First-principles data

Formula & Space group & System & Theory & Remark & Result \\
\hline
Co$_{3}$Fe & Pmmm & - & WC & - & net magnetization 1.8 μ_B/atom \\
PbGe4S5 & I4/mmm & on the lattice of PbSn4S5 & GGA-PBEsol & doubtful: the gap is so narrow that the bands may be inverted & hole eff. mass (directional harmonic avg.) 0.138 m0 \\
SnGe & R3m & - & GGA-PBEsol & - & lattice constant a 4.317 Å; unit-cell edge length c 53.33 Å; ρ 5.536 g/cm3; mean nearest-neighbour (NN) spacing 2.596 Å; minimum first-shell coordination distance d$_{min}$ of Ge 2.463 Å; maximum distance from Ge to its first-shell neighbors 2.659 Å \\
HfSnSSe3 & P3m1 & -3% biaxial strain in the (0001) plane & HSE06@PBE & - & calculated smallest valence-to-conduction band gap at the same k-point 1.491 eV \\
NbZrHfN$_{3}$ & Imm2 & +2.25% biaxial strain in the (100) plane, other dimensions held & GGA-PBE & - & mean nearest-neighbour (NN) spacing 2.267 Å; minimum first-shell coordination distance d$_{min}$ of Zr 2.292 Å; maximum distance from Zr to its first-shell neighbors 2.345 Å \\
Co$_{9}$WTa$_{2}$ & R3m & +1.5% uniaxial strain along [0001] & GGA-PBEsol & - & lattice constant a 5.052 Å; unit-cell edge length c 18.70 Å; ρ 12.97 g/cm3; mean nearest-neighbour (NN) spacing 2.455 Å; minimum first-shell coordination distance d$_{min}$ of Ta 2.526 Å; maximum distance from Ta to its first-shell neighbors 2.606 Å \\
wurtzite cuprous hydride & - & +2% biaxial strain in the (10-10) plane & CHGNet 0.3.0 (machine-learned potential) & - & lowest ω$_{opt}$(Γ) (< 0 if imaginary) 73.53 cm-1 \\
CdMgTe$_{2}$ & P3m1 & -0.75% biaxial strain in the (0001) plane & HSE06@PBE & - & calculated smallest valence-to-conduction band gap at the same k-point 2.131 eV \\